DFT results

H interstitial near the polar-face interfaces of SiO2 on 4H-SiC, model 3, 2.4 Å into the amorphous SiO2 from interface 2, the C face, (000-1), of 4H-SiC against SiO2, bonded to 1 O at charge +1, bonded to 1 O at charge -1
functional: HSE06
remark: one site in one model; its rebonding leaves an atom further out short of a bond; involves a charge that breaks a bond of the interface's own; the H stays a proton, with its electrons on the stack's own atoms
integrated spin density in charge state 0: 1 Bohr magnetons
H–O bond length, the shortest bond of the H atom, in charge state 0: 0.962 Å
IAO charge of the H atom, charge state 0: 0.40 e
peak single-atom spin from Hirshfeld population analysis, on C, in the 0 charge state: 0.60 Bohr magnetons

In_Si near the a-SiO2/a-InGaZnO4 interface, 0.3 Å into the amorphous SiO2 from interface 2, at a site bonded to 4 O
functional: HSE06
remark: one site in one model
integrated spin density in charge state -1: 0.00 Bohr magnetons
In–O bond length, the shortest bond of the In atom, in charge state -1: 1.966 Å
IAO charge of the In atom, charge state -1: 1.28 e

an N vacancy with added 2 H near the interface of Si3N4 on the polar faces of GaN, 1.4 Å into the GaN from interface 1, the Ga face, (0001), of GaN against Si3N4
functional: HSE06
remark: one site in one model
integrated spin density in charge state -1: 0.00 Bohr magnetons

O vacancy with added H and OH near the interface of HfO2/SiO2 on Si(001), 0.1 Å into the amorphous SiO2 from interface 1, the upper (001) face of Si against SiO2
functional: HSE06
remark: one site in one model
integrated spin density in charge state +1: 1 Bohr magnetons
peak single-atom spin from Hirshfeld population analysis, on Si, in the +1 charge state: 0.43 Bohr magnetons

defect complex of N_O and H near the interface of amorphous HfO2 on amorphous In3GaZn2O8, 2.6 Å into the amorphous In3GaZn2O8 from interface 1
functional: HSE06
remark: one site in one model; the passivant doesn't stay bonded at the defect
integrated spin density in charge state +5: 1 Bohr magnetons
peak single-atom spin from Hirshfeld population analysis, on N, in the +5 charge state: 0.56 Bohr magnetons

oxygen vacancy with incorporated sulfur near the interface between amorphous HfO2 and the amorphous In2O3 beneath it, 6.5 Å into the amorphous In2O3 from interface 1
functional: HSE06
remark: one site in one model
integrated spin density in charge state +1: 1 Bohr magnetons
S–In bond length, the shortest bond of the S atom, in charge state +1: 2.557 Å
IAO charge of the S atom, charge state +1: -0.26 e
peak single-atom spin from Hirshfeld population analysis, on O, in the +1 charge state: 0.57 Bohr magnetons

interstitial oxygen close to the interface of amorphous Al2O3 with the (001) face of In2O3 in the bixbyite structure, 0.4 Å into the amorphous Al2O3 from interface 2, bonded to 2 Al + 1 In at charge +2, bonded to 4 Al at charge -2
functional: HSE06
remark: one site in one model; the defect moves or rebonds away from this site
integrated spin density in charge state +2: 0.00 Bohr magnetons
O–Al bond length, the shortest bond of the O atom, in charge state +2: 1.770 Å
IAO charge of the O atom, charge state +2: -0.85 e

an adatom of Cl on free-standing monolayer GaTe
functional: HSE06
remark: such sites, shapes and spins missed their lab check
total magnetic moment (spin only) in charge state +1: 0.0 Bohr magnetons
distance from Cl to the nearest Ga atom, charge state q = +1: 2.18 Å
vertical distance of Cl above the outermost atomic plane, charge +1: 2.80 Å
Bader net charge on chlorine in charge state +1: -0.60 e
total magnetic moment (spin only) in charge state 0: 1 Bohr magnetons
distance from Cl to the nearest Ga atom, charge state q = 0: 2.20 Å

one N atom on a free-standing h-BN monolayer with a single-hexagon pore (six atoms removed), each of the 6 pore-edge atoms saturated by one H, where it lands
functional: HSE06-D3(BJ) on r2SCAN+rVV10 geometries
total magnetic moment: 1 Bohr magnetons
calculated band gap at Γ for a periodic sheet of 72 atoms: 3.28 eV

vacancy on the Si site with added H near the Si2N2O/Si(001) interface, 3.5 Å into the Si from interface 1
functional: HSE06
remark: one site in one model
integrated spin density in charge state +1: 0.00 Bohr magnetons
H–Si bond length, the shortest bond of the H atom, in charge state +1: 1.495 Å
IAO charge of the H atom, charge state +1: -0.08 e

V_As near the In0.5Al0.5As/In0.5Ga0.5As(001) interface, with the In0.5Al0.5As pseudomorphic, 2.2 Å into the In0.5Al0.5As from interface 1, at a site bonded to 2 Al + 2 In
functional: HSE06
remark: one site in one model
integrated spin density in charge state 0: 1 Bohr magnetons
R_min(In-In) across the vacancy (charge 0): 3.04 Å
peak single-atom spin from Hirshfeld population analysis, on Al, in the 0 charge state: 0.29 Bohr magnetons

normal As-As bond with 2 extra F atoms near the Al2O3/In0.5Ga0.5As(001) interface with As termination, 1.2 Å into the In0.5Ga0.5As from interface 1, the upper As-terminated (001) face of In0.5Ga0.5As against Al2O3
functional: HSE06
remark: one site in one model; the passivant doesn't stay bonded at the defect
integrated spin density in charge state +2: 0.00 Bohr magnetons

oxygen interstitial close to the amorphous Al2O3/amorphous InGa3Zn2O8 interface, 1.9 Å into the amorphous InGa3Zn2O8 from interface 1, bonded to 2 Ga + 1 Zn at charge +1, bonded to 1 Ga + 1 In + 1 Zn at charge -2
functional: HSE06
remark: one site in one model; the defect moves or rebonds away from this site
integrated spin density in charge state -2: 0.00 Bohr magnetons
O–Ga bond length, the shortest bond of the O atom, in charge state -2: 1.788 Å
IAO charge of the O atom, charge state -2: -0.99 e

Si dangling bond (backed by three N) with added Cl near the interface of SiO2 on Si3N4 (model 2), 2.3 Å into the amorphous Si3N4 from interface 1
functional: HSE06
remark: one site in one model
integrated spin density in charge state 0: 0.00 Bohr magnetons
Cl–Si bond length, the shortest bond of the Cl atom, in charge state 0: 2.028 Å
IAO charge of the Cl atom, charge state 0: -0.25 e

V_O–F pair near the orthorhombic Hf0.5Zr0.5O2(100)/amorphous SiO2 heterointerface, 1.9 Å into the amorphous SiO2 from interface 1
functional: HSE06
remark: one site in one model
integrated spin density in charge state +1: 0.00 Bohr magnetons
F–Si bond length, the shortest bond of the F atom, in charge state +1: 1.563 Å
IAO charge of the F atom, charge state +1: -0.51 e

oxygen vacancy with N added, close to the interface between SiO2 and Si(001) (model 3), 1.8 Å into the amorphous SiO2 from interface 1
functional: HSE06
remark: one site in one model; its depth differs with its charge
integrated spin density in charge state -1: 0.00 Bohr magnetons
N–Si bond length, the shortest bond of the N atom, in charge state -1: 1.721 Å
IAO charge of the N atom, charge state -1: -1.08 e